## C2 Si1 Ti3 (P6₃/mmc, #194), vacancy-mediated Bi diffusion, substituting for Si, as a complex with a vacant Si site
optB86b-vdW on r2SCAN geometries results
remark: the same calculation in r2SCAN missed its lab check
activation energy for diffusion with a frozen-in vacancy concentration: 0.67 eV

## amorphous In-Ga-Zn oxide (In:Ga:Zn = 3:2:1), In atom (bonded to 6 O; 2.76 Å from the defect) at interstitial H (charge -1; as a hydroxyl; nearest metals Ga at 2.4 Å, In at 2.8 Å, Zn at 2.9 Å, Zn at 3.0 Å and Ga at 3.6 Å)
LAK on r2SCAN geometries results
remark: such values missed their lab check, which had only other elements; a learned potential made the glass; it may ionize in a larger cell; metals trap two of the electrons, and in HSE06 such forms are almost never as stable as charge +1; includes a lasting rearrangement of the glass
indium-115 quadrupolar coupling C_Q: -231 MHz

## C-type Y₂O₃, Ge_{Y}-Si_{Y} pair, charge +1, spin 1/2, on the Y site with 6 O at a mean 2.28 Å and the Y site with 6 O at a mean 2.28 Å, about C1 symmetry, nucleus: Ge with 3 O at 1.82 to 1.89 Å, part of the defect and with the most spin
DD-PBE0 on HSE06 geometries results
remark: this charge is never the stable one; the isotropic part lacks core polarization
isotropic hyperfine coupling A_iso of the ⁷³Ge nucleus: -781 MHz
anisotropic ⁷³Ge hyperfine coupling constant b (A∥ = a + 2b): -17.2 MHz

## amorphous In-Ga-Zn oxide (In:Ga:Zn = 4:1:1), 48 In atoms, defect-free, quenched sample 5
r2SCAN results
remark: such values missed their lab check, which had only other elements; a learned potential made the glass
¹¹⁵In C_Q magnitude averaged over all sites: 204 MHz
average magnitude of C_Q(¹¹⁵In) for the 20 In atoms bonded to 5 O: 240 MHz
average magnitude of C_Q(¹¹⁵In) for the 28 In atoms bonded to 6 O: 178 MHz

## aqueous Ga-P scission with HBr as the etching species (GaCl₂(H₂O)-PH₂ cluster for GaP), 3 extra explicit H2O, [preassociated etchant] = 1 M, via initial coordination of the entering group to the metal
ωB97M-V/SMD//B3LYP-D4 results
remark: this method missed its lab check; includes the metal's uptake of water; the metal may hold too few waters
electronic energy of the first intermediate relative to the separated reactants (with the bond whole and no new group other than water on the metal): -63.3 kJ/mol

## (010)-oriented β-Ga₂O₃ with a hydroxylated surface, 5.8 terminal and 5.8 bridge-bonded OH per nm², reaction O-GaMe2* + H2O2 → O-GaMe(OMe)* + H2O (oxidant's insertion; following O-H* + GaMe3 → O-GaMe2* + CH4; the grafted Ga is bonded to one O and one OH of the surface), surface cell area 1.37 nm²
r2SCAN+rVV10 results
Ga–O distance for the bond formed in the reaction, in the product: 1.87 Å
C–O distance for the bond formed in the reaction, in the product: 1.43 Å

## Pca2_1 HfO₂ (111) slab in vacuum (5 cation layers), spontaneous polarization along c, 1 O²⁻ per 45 Å² cell added at the face P points toward and removed at the face P points away from
one-shot HSE06 on r2SCAN+rVV10 orbitals and geometries results
remark: not checked against measurements; the k-mesh can miss a band edge
bulk-based EA of the positively polarized surface: 0.91 eV

## ordered Hf₀.₅Zr₀.₅O₂ (Pc, #7), N_{O}-W_{Hf} pair, polar orthorhombic phase, Hf and Zr in alternate (001) planes, charge -1, spin 1, on the O site with 2 Hf and 2 Zr at a mean 2.19 Å, about C1 symmetry, nucleus: Zr with 6 O at 2.11 to 2.33 Å and 1 N at 2.18 Å, 3.35 Å from the atom with the most spin
DD-PBE0 on HSE06 geometries results
remark: not checked against measurements
e²qQ/h (⁹¹Zr): 29.9 MHz

## 3C-SiC(001)-2×1 with the rest of the surface covered by H, reaction C3H8(g) → CH(CH3)2* + H* (dissociative adsorption) at the two atoms of one dimer (bare Si and bare Si), surface cell area 1.52 nm²
HSE06-D3(BJ)//r2SCAN+rVV10 results
remark: not checked against measurements
ΔE_ads before reaction (negative if bound): -0.45 eV
reaction energy ΔE, separated reactants → product: -2.86 eV

## C on O's site with added F near the interface of amorphous SiO₂ on amorphous InGaZnO₄ (model 2), at a depth of 1.9 Å in amorphous InGaZnO₄ from interface 1
HISS results
remark: one site in one model; a metastable level in HSE06; includes a wider rearrangement of the stack; its depth differs with its charge; the same calculation in HSE06 missed its lab check
trap energy E_T − E_V for the +2/+1 transition, with respect to the a-InGaZnO₄ valence band: 2.53 eV

## organosilicate glass (SiCOH) with one methyl group to three Si (modelled as Si30C10O55H30), reaction Si-O + H2S → Si-SH + H-O of one molecule with one Si-O bond, at one 1.62 Å bond picked for a low transition state, with the attacked Si bonded to 4 O, and the leaving O to 2 Si at an angle of 122° to the bond
rev-vdW-DF2 on r2SCAN+rVV10 geometries results
remark: the same calculation in r2SCAN+rVV10 missed its lab check on reaction energies; the glass is a bond-switching model
reaction energy relative to the gas-phase molecule and the pristine glass (negative = exothermic): 0.49 eV

## C1 W1 (P-6m2, #187), vanadium replacing W, chemical-potential range limited by precipitation of the pure elements or by vacancies forming spontaneously, without other compounds as competing phases
r2SCAN results
remark: not checked against measurements
heat of solution of bulk vanadium at the W-rich limit: 0.07 eV
heat of solution of bulk vanadium at the C-rich limit: -0.39 eV

## a-GaZnO (Ga:Zn = 1:2), 13 O atoms (those within 4 Å of the defect) at an O vacancy holding one H (charge +1; as H on metal; the missing O was bonded to 2 Ga and 1 Zn; nearest metals Zn at 1.9 Å, Ga at 2.0 Å, Ga at 2.4 Å, Zn at 3.2 Å and Ga at 3.3 Å)
r2SCAN results
remark: not checked against measurements; a learned potential made the glass; without the cell's charged background, about 0.2 eV higher per unit of positive charge
mean O 1s ΔBE (initial state, same atoms, defective minus defect-free): 0.12 eV

## bare, distorted (100) surface of cubic TaN, surface Ta atom (bonded to 5 N, and to Cl of the adsorbate; 0.6 Å below the adsorbate-free surface's top heavy atom; one of 2 alike) beside intact adsorbed BCl3, coverage = 0.65/nm2
r2SCAN+rVV10 results
remark: the thin slab distorts; the surface is metastable, as it has a lower form; a bond of the surface opens
length of the shortest tantalum–nitrogen bond: 2.21 Å
longest Ta-N bond distance: 2.29 Å
surface–adsorbate Ta–Cl bond length: 2.60 Å

## V_N near the Si₂N₂O/Si(001) interface, a-Si₂N₂O side, 0.4 Å from interface 1, site with 3 Si nearest neighbors
HSE06 results
remark: one site in one model; one charge is only metastable; this method missed its lab check
trap energy E_T − E_V for the +1/-1 transition, with respect to the a-Si₂N₂O valence band: 2.88 eV
E_C − E_t (+1/-1, a-Si₂N₂O): 2.13 eV

## O-atom transfer RuH₂(PF₃)₃(g) + N₂O(g) → RuH₂(O)(PF₃)₃(g) + N₂(g)
PW6B95-D3(BJ)//ωB97X-D3(BJ) results
remark: the same calculation in ωB97M-V missed its lab check on activation energies; a far lower saddle may exist
TS enthalpy at 298 K vs. separated reactants (triplet path, step 1 of 2): 184.3 kJ mol⁻¹

## β-Si₃N₄ (P6₃/m, #176), P_{Si}-Ti_{Si} pair, charge -2, spin 1/2, about C1 symmetry, nucleus: Si with 4 N at 1.69 to 1.76 Å, 3.02 Å from the atom with the most spin
PBEsol on HSE06 geometries results
integrated spin magnetization in the atom's Voronoi volume: 0.035 electrons

## amorphous InGaZnO4, one Ar atom, at one cell's lowest site, centred 2.1 Å from the nearest atom of the undisturbed glass, closest contact Ar to O 2.70 Å, at rest
r2SCAN+rVV10 results
remark: a learned potential made the glass; bonds of the glass change
q_Bader(Ar): -0.03 e
largest shift in position of a host atom: 0.92 Å
deformation energy of the glass: 0.86 eV
residual strain energy E_strain after removing the gas: 0.07 eV

## a-InZnO (In:Zn = 2:1), O atom (bonded to 1 In and 3 Zn; 2.56 Å from the defect) at interstitial H (charge -1; as H on metal; nearest metals Zn at 2.0 Å, In at 2.0 Å, Zn at 2.0 Å, Zn at 2.3 Å and Zn at 3.1 Å)
r2SCAN results
remark: such values missed their lab check; a learned potential made the glass; it may ionize in a larger cell; usually not the lowest form at this charge
C_Q (e²qQ/h) of ¹⁷O: 1.65 MHz
asymmetry η_Q of the quadrupole coupling tensor: 0.69

## gaseous Co(Me-amd)(NH2NH), Me-amd: N,N'-dimethylacetamidinate
r2SCAN-D4//ωB97X-D3(BJ) results
remark: a ground state's spin is unsure
doublet-minus-quartet energy: -26.3 kJ mol⁻¹

## (B_Mg)_2(N_O)_2 in rock-salt MgO, 16-f.u. cell, lowest arrangement found, stress-free, space group Cc, pseudocubic axes a ≤ b ≤ c
PBEsol on r2SCAN+rVV10 geometries results
remark: this method missed its lab check; the rock-salt cell is probably only metastable
a-axis high-frequency permittivity ε_∞: 3.24
bb component of the electronic dielectric tensor: 3.34
high-frequency relative permittivity parallel to the c axis: 3.29

## interstitial O near the a-Al₂O₃/a-In₃GaZn₂O₈ interface, 2.3 Å into a-Al₂O₃ from interface 1, q = +2: 2 O neighbours, q = -2: 1 Al + 1 In + 1 Zn neighbours
HSE06 results
remark: one site in one model; a metastable level; the defect moves or rebonds away from this site; its depth differs with its charge; this method missed its lab check
trap energy E_T − E_V for the 0/-1 transition, with respect to the a-In₃GaZn₂O₈ valence band: 1.93 eV
E_C − E_t (0/-1, a-In₃GaZn₂O₈): 0.33 eV
trap energy E_T − E_V for the 0/-1 transition, with respect to the a-Al₂O₃ valence band: 1.76 eV
E_C − E_t (0/-1, a-Al₂O₃): 3.68 eV

## a-GaZnO (Ga:Zn = 2:1), Zn atom (neighbours O at 2.01, 2.07 and 2.21 Å; H at 1.63 and 1.79 Å; nearest metal Ga at 2.95 Å; 1.63 Å from the defect) at an O vacancy holding two H (charge 0; as two H on metals; the missing O was bonded to 2 Ga and 2 Zn; nearest metals Zn at 1.7 Å, Ga at 2.0 Å, Ga at 2.2 Å, Zn at 2.4 Å and Zn at 3.5 Å)
r2SCAN results
remark: such values missed their lab check; a learned potential made the glass
⁶⁷Zn NMR quadrupolar coupling parameter C_Q: 8.0 MHz
asymmetry η_Q of the quadrupole coupling tensor: 0.60

## an N vacancy with added F near the interface of Al2O3 on GaN(0001), 6.2 Å into the GaN from interface 2, the N face, (000-1), of GaN against Al2O3
HSE06 results
remark: one site in one model; this method missed its lab check
+2/0 trap level above the GaN valence band edge: 2.63 eV

## SiCl₄ adsorbed on the CH₃CH(CH₃)O-precovered, Si-terminated C54-TiSi₂(111) surface (3.7 CH₃CH(CH₃)O/nm²), 1.36 nm² surface supercell
r2SCAN+rVV10//rev-vdW-DF2 results
remark: the same calculation in rev-vdW-DF2 missed its lab check on clean surfaces; the surface itself rearranges
chemisorption or physisorption energy (negative if bound): -0.48 eV
E_ads − E_ads(clean surface), positive if weaker: -0.09 eV

## diffusion of the interstitial H along the coincidence interface of C54 TiSi2(001) with Si-terminated 3C-SiC(111), matched at 3:7 surface cells, rotated by 10.7°, SiC strained by 1.6% and 1%, with a the shortest axis and c the longest
PBEsol results
remark: the same calculation in r2SCAN missed its lab check; an idealized interface
defect segregation energy with respect to bulk TiSi₂ (negative = bound): -0.30 eV

## the reaction Al(CH3)3Cl* → Al(CH3)3* + Cl* on Rh(100)
rev-vdW-DF2 results
remark: this method missed its lab check; further bonds break past the saddle
E_a from the adsorbed reactant: 0.33 eV

## corundum (Al₂O₃), N_{O}-Cuᵢ pair, charge -1, spin 1/2, about C1 symmetry, nucleus: Cu with 1 N at 1.93 Å, 3 O at 2.01 to 2.29 Å and 2 Al at 2.12 to 2.25 Å, part of the defect, 2.12 Å from the atom with the most spin
DD-PBE0 on HSE06 geometries results
remark: this charge is never the stable one
integrated spin magnetization in the atom's Voronoi volume: 0.243 electrons

## antipolar orthorhombic (Pbca) Hf₀.₇₅Zr₀.₂₅O₂ doped with 6.25 cat.% Al, charge-compensated by oxygen vacancies on 1.56% of the O sites, fully relaxed, single Hf₂₃Zr₇Al₂O₆₃ SQS
r2SCAN+rVV10 results
remark: not checked against measurements
shortest pseudocubic lattice parameter: 4.988 Å
intermediate-length cell edge in the pseudocubic setting: 5.049 Å
longest edge of the pseudocubic cell: 5.200 Å

## Al3 Cu2 (P-3m1, #164), Nᵢ, with one Cu atom displaced off-site
r2SCAN results
off-site displacement of N relative to the nearest Cu site of the defect-free lattice: 1.43 Å

## half-monolayer O on Mo(110), (2×1) structure with O in threefold-coordinated hollow sites, one impact of a neutral 15 eV Ar atom, incident normal to the surface, aimed at a point 0.1 Å from the highest Mo atom, on a line 1.77 Å from O 1.1 Å above the top and 1.78 Å from O 1.1 Å above the top, slab at 0 K, depths below the host's highest atom, with negative values above it
r2SCAN molecular dynamics results
remark: one trajectory, not a mean
E_kin,slab(t = 1.3 fs): 0.00 eV
E_kin,slab(t = 8.9 fs): 0.00 eV
E_kin,slab(t = 16.6 fs): 0.01 eV
E_kin,slab(t = 24.7 fs): 0.25 eV
E_kin,slab(t = 36.3 fs): 2.86 eV
E_kin,slab(t = 51.4 fs): 6.33 eV

## bare Au(111) substrate, ordered monolayer of the thiol C11H22S (R-SH → RS* + ½ H2, R = undec-10-enyl), packing density 3.92 molecules/nm², 2 per supercell
BEEF-vdW on rev-vdW-DF2 geometries results
remark: this kind of calculation missed its lab check; without the metal adatoms that real thiolates bind; such changes were mostly too negative; without the herringbone reconstruction
work function shift relative to the uncoated surface: -1.00 eV